At the DFT-r2SCAN level, monoclinic LiAlB2O5 (C2/c, No. 15) shows an ion-clamped dielectric constant of 2.34, a phonon contribution to the static permittivity of 2.32, a real part of the refractive index of 1.53, a double refraction of 0.070, a reflectivity below the band gap of 0.044 and an electronic polarizability of 7.44 Å³ per formula unit.